Within DFT (PBEsol), GaAlO3 (R-3, rhombohedral) is found to have a lattice constant a of 4.887 Å, a lattice constant c of 13.26 Å, a density of 5.258 g/cm³, a mean distance to the nearest neighbour of 1.884 Å and a mean distance from Al to its 6 nearest neighbours of 1.918 Å. Within DFT (PBE), Pb substituting for In in spinel CdIn2O4 (Fd-3m) (1 in 8) is found to have a lattice constant a of 9.395 Å, a mean distance from the doped site to its 6 nearest neighbours of 2.294 Å and a change in volume per atom of 2.045 %. zinc-blende AlN was studied in DFT (PBE), where its lattice constant a equals 4.403 Å, its density equals 3.190 g/cm³, its mean distance to the nearest neighbour equals 1.906 Å and its mean distance from Al to its 4 nearest neighbours equals 1.906 Å. In experiments on it, a = 4.38 Å (zincblende, metastable polytype). In experiments on AlN (point group 6mm, P63mc), the density is 3.26 g/cm³. S substituting for N (site 2 of 2) in Hf5C2N3 (C2/m) (1 in 9) was studied in DFT (PBE), where its lattice constant a equals 5.686 Å, its lattice constant b equals 3.281 Å, its lattice constant c equals 13.53 Å, its mean distance from the doped site to its 6 nearest neighbours equals 2.509 Å and its change in volume per atom equals 3.116 %. An Al atom occupying a Sn lattice site (next to 3 S and 3 Se) in Sn2TiS4Se2 (P3m1, trigonal) (with 25% aluminum) was studied in r2SCAN+D3(BJ), where its lattice constant a equals 3.582 Å, its lattice constant c equals 17.82 Å, its mean distance from the doped site to its 6 nearest neighbours equals 2.515 Å and its change in volume per atom equals -3.335 %. Within DFT (PBEsol), a S atom occupying a C lattice site in Mo3TiC2N2 (P-3m1, trigonal) (1 of 8 replaced) is found to have a lattice constant a of 2.890 Å, a lattice constant c of 11.32 Å, a mean distance from the doped site to its 6 nearest neighbours of 2.284 Å and a change in volume per atom of 2.222 %. Within DFT (PBE), CoMoSi (F-43m, cubic) is found to have a lattice constant a of 5.547 Å, a density of 7.119 g/cm³, a mean distance to the nearest neighbour of 2.402 Å and a mean distance from Mo to its 4 nearest neighbours of 2.402 Å. Within DFT (PBEsol), ordered Sc0.6Al0.4N (I4/mmm, tetragonal) is found to have a lattice constant a of 3.072 Å, a lattice constant c of 21.57 Å, a density of 4.224 g/cm³, a mean distance to the nearest neighbour of 2.111 Å and a shortest distance between two atoms of 2.088 Å. Ni2CoSi6 (Immm, orthorhombic) was studied in DFT (PBEsol), where its lattice constant a equals 3.779 Å, its lattice constant b equals 5.350 Å, its lattice constant c equals 11.32 Å, its density equals 5.005 g/cm³, its mean distance to the nearest neighbour equals 2.302 Å and its mean distance from Ni to its 8 nearest neighbours equals 2.321 Å. Within DFT (PBEsol), an O atom occupying a N lattice site (site 6 of 8) in ordered Si0.5Ge2.5N4 (Cc, monoclinic) (1 of 16 replaced) is found to have a lattice constant a of 8.220 Å, a lattice constant b of 14.10 Å, a lattice constant c of 5.954 Å, a mean distance from the doped site to its 3 nearest neighbours of 1.919 Å and a change in volume per atom of 1.917 %. A Sb atom occupying a S lattice site (next to 4 Zn) in Zn3HgS2Se2 (Amm2, orthorhombic) (with 12.5% antimony) was studied in DFT (PBEsol), where its lattice constant a equals 3.965 Å, its lattice constant b equals 7.995 Å, its lattice constant c equals 11.43 Å, its mean distance from the doped site to its 4 nearest neighbours equals 2.580 Å and its change in volume per atom equals 2.066 %. Within DFT (PBE), a Ru atom occupying an Ir lattice site in AlCu6Ir (P4/mmm, tetragonal) (1 of 4 replaced) is found to have a lattice constant a of 3.734 Å, a lattice constant c of 7.202 Å, a mean distance from the doped site to its 12 nearest neighbours of 2.616 Å and a change in volume per atom of -0.086 %.